* amorphous gallium-zinc oxide (2:1 Ga:Zn), Ga atom (neighbours O at 1.81, 1.87 and 1.91 Å; nearest metal Zn at 3.00 Å; 1.74 Å from the defect) with the most spin in its sphere at an O vacancy (charge +1; the missing O was bonded to 2 Ga and 1 Zn; nearest metals Ga at 1.7 Å, Ga at 1.8 Å, Zn at 2.1 Å, Zn at 3.1 Å and Ga at 3.3 Å): HSE06 on r²SCAN geometries (remark: a learned potential made the glass; this form is never the stable one in HSE06) net s spin on the atom (in its PAW sphere) 0.086 electrons, net p spin on the atom (in its PAW sphere) 0.088 electrons, net d spin on the atom (in its PAW sphere) 0.012 electrons
* cleavage of the Pt(CO)3–pyridine dative bond in gas-phase Pt(CO)3(py), giving Pt(CO)3 + pyridine, py: pyridine: r²SCAN-D4//ωB97X-D3(BJ) (remark: not checked against measurements) bond dissociation energy at 0 K 0.44 eV
* HCOO adsorbed on Mo(321) precovered with 1.8 acac per nm², 1.67 nm² cell, acac: acetylacetonate: optB88-vdW//rev-vdW-DF2 (remark: the same calculation in rev-vdW-DF2 missed its lab check on clean surfaces; the layer has a lower arrangement that the search missed) formation energy (against H2O(g), CH4(g) and H2(g)) -0.60 eV
* Nb-N bond breaking by aqueous HF etchant on surface-oxidized Nb nitride (surface cluster model NbO(OH)2-NHNbO(OH)2), pathway with the entering group first bound to the metal, at 1 M etchant with 3 more explicit waters: r²SCAN-D4/SMD//B3LYP-D4 (remark: this method missed its lab check; the metal has fewer neighbors than in many solids, so may react far more easily than its film; the metal may hold too few waters; ωB97M-V's barriers on metals are below measured ones; forms with a further bridge, which can be much lower, were left out) Gibbs energy barrier at 25 °C (largest rise from the reactants or any minimum reached first) 27.8 kJ/mol, log10 of the Eyring rate per bond in s⁻¹ (25 °C, 1 mol/L of etchant) 7.9
* stibnite Sb2S3 (Pnma), Ge on S's site, on the 4c site with 3 Sb neighbours at a mean 2.75 Å, with the pure elements as reservoirs: DFT-HSE06 (remark: not checked against measurements) formation energy with Fermi level in mid gap 1.48 eV, most stable charge with Fermi level in mid gap 2 e, formation energy with Fermi level at valence band top (charge +4) -1.77 eV, formation energy with Fermi level at valence band top (charge +2) -0.36 eV, formation energy with Fermi level at valence band top (charge 0) 1.61 eV, formation energy with Fermi level at valence band top (charge -2) 4.15 eV
* wurtzite aluminum nitride, Ti–Mg defect pair (TiAl–MgAl), charge state 0: DFT-r2SCAN Bader charge of Al (one atom 3.8 Å from the defect's centre) 2.40 e, Bader charge of Al (one atom 4.1 Å from the defect's centre) 2.40 e, Bader charge of N (one atom 4.4 Å from the defect's centre) -2.40 e, Bader charge of Al (mean over 2 atoms 4.4 Å from the defect's centre) 2.40 e, Bader charge of Al (mean over 2 atoms 4.5 Å from the defect's centre) 2.40 e
* amorphous SnO2, reaction Sn-O + HCl → Sn-Cl + H-O of one molecule with one Sn-O bond, at one 2.22 Å bond picked as typical, with the attacked Sn bonded to 7 O, and the leaving O to 3 Sn at angles of 113° and 139° to the bond, in the product: r²SCAN+rVV10 (remark: a learned potential made the glass; other bonds change too; the molecule falls apart with no barrier; the attacked bond doesn't fully break) Bader charge of the attacked Sn 2.58 e, Bader charge of the leaving O -1.30 e, Bader charge of the molecule's Cl -0.65 e, Bader charge of the transferred H 0.62 e
* clean Ge(100)-p(2×2) surface with asymmetric dimers, C atom (in C6H18HfN3; bonded to 3 H and N; C-N 1.45 Å; one of 2 alike) of the adsorbed product of the step Hf(NMe2)3* → Hf(NMe2)2* + NMe2* (earlier: Hf(NMe2)4 dissociates at its bond to NMe2), adsorbed at an areal density of 0.78/nm²: r²SCAN ΔSCF on r²SCAN+rVV10 geometries (remark: its lab check passed, but had no case like this; the product may have lower forms) core-level C 1s binding energy (from the vacuum level of the adsorbate-free surface, calibrated to one measured line) 290.50 eV